First-principles data

According to optB88-vdW, GaInO3 (space group R3c) has an electron band mass of 0.17 m_0. At the HSE06 level, tetragonal GeO2 (+2.25% biaxial strain in the (001) plane) shows a theoretical minimum vertical band gap of 2.569 eV. In experiments on unstrained GeO2 (rutile, P42/mnm), the band gap is 4.68 eV. According to GGA-PBE, Zr2CN (space group P4/mmm) has a density of states N(E) averaged over approximately EF ± 0.2 eV of 0.256 states/eV per atom, a ⟨vF⟩ of 7.936 10⁵ m/s, a G_VRH of 173.2 GPa, an isotropic Young's modulus in the Voigt–Reuss–Hill (VRH) scheme of 418.0 GPa, an elastic constant C11 of 463.8 GPa and an elastic constant C12 of 142.1 GPa. At the GGA-PBEsol level, NiAgFe6 (space group P-6m2) shows a crystal density of 9.163 g cm⁻³, a mean nearest-neighbor separation of 2.434 Å, a lattice parameter a of 5.089 Å, a cell parameter along the c axis of 4.053 Å and a mean distance between the iron site and the 12 closest atoms of 2.517 Å. According to GFN1-xTB (tight binding), AlGa2P3 (space group P3m1) (-1% biaxial strain in the (0001) plane) has a strain energy of 2.121 meV per atom and a mean biaxial stress (tension positive) of -1.588 GPa. At the HSE06@PBE level, ZrSi5N8 (space group Pm) shows a theoretical minimum vertical band gap of 4.091 eV. At the GFN1-xTB (tight binding) level, GeSi4C5 (space group R3m) shows an average volume per atom of 11.5 Å³ per atom. At the PET-OMat-S (machine-learned potential) level, SnSi7 (space group Pm) (-0.5% biaxial strain in the (001) plane) shows a strain energy of 0.589 meV per atom and a mean biaxial stress (tension positive) of -0.859 GPa. According to AM05, NiRu (space group R-3m) (+0.75% biaxial strain in the (0001) plane) has a density of states N(E) averaged over approximately EF ± 0.2 eV of 1.427 states/eV per atom and a ⟨vF⟩ of 3.493 10⁵ m/s. At the GGA-PBE level, alpha-Fe (+3% biaxial strain in the (001) plane, other dimensions held) shows a density of states N(E) averaged over approximately EF ± 0.2 eV of 1.079 states/eV per atom, a ⟨vF⟩ of 3.457 10⁵ m/s and a maximum local spin moment of 2.462 Bohr magnetons. Experiment gives unstrained Fe (bcc, Im-3m) an ordered moment of 2.22 μB (for Fe, polarised neutron diffraction). According to BLYP, Co3Ir (space group Pmm2) has a magnetization M of 1.32 μB/atom. According to PET-MAD-S 1.6 (machine-learned potential), Tl3SbTe3 (space group R3m) has an elastic constant C44 of 5.54 GPa, a Voigt-Reuss-Hill Poisson ratio ν_VRH of 0.353, a longitudinal wave speed cL in a polycrystal of 1.774 km/s, a vt (polycrystal) of 0.846 km/s and a ΘD (elastic) of 84.87 K.